First-principles data

[r²SCAN+rVV10] TiTl2OBr4 [P4mm]: calculated bandgap = 1.88 eV
[r²SCAN+rVV10] Bi2OCl2F2 [C2/m]: V/N = 19.4 A^3/atom
[r²SCAN+U] NiMnO4H2 [P2_1]: magnetic moment = 0.00 μ_B/atom
[GGA-PBE] Mn2OS [I-42d]: V/N = 15.8 A^3/atom
[r²SCAN+U] NaMnO2 [I-42d]: magnetic moment = 0.00 μ_B/atom
[HSE06 hybrid DFT] HgSrSbH [P3m1]: calculated minimum direct band gap = 0.80 eV
[r2SCAN meta-GGA] CuY2KSe4 [Cmcm]: density = 4.83 g/cm³, signed distance to the hull of all other phases (positive above) = -14 meV per atom, cohesive energy per atom = 4.65 eV/atom
[r²SCAN+U] NiCsF4 [P-62m]: maximum on-site magnetic moment = 0.92 Bohr magnetons, saturation magnetisation μ_0M_s = 0.00 T, energy by which FM order is favored over the best competing order = -55 meV per magnetic atom
[r2SCAN meta-GGA] GdO2H [Pmn2_1]: magnetic moment = 0.00 μ_B/atom
[r2SCAN meta-GGA] LiNiCuSn [F-43m]: V/N = 13.8 A^3/atom
[r2SCAN meta-GGA] PbPd2Lu [P6_3/mmc]: density = 12.13 g/cm³, signed distance to the hull of all other phases (positive above) = 31 meV per atom, cohesive energy per atom = 4.53 eV/atom, N(EF) = 0.45 per eV per atom
[r2SCAN meta-GGA] CrFeO3 [Pnma]: V/N = 10.7 A^3/atom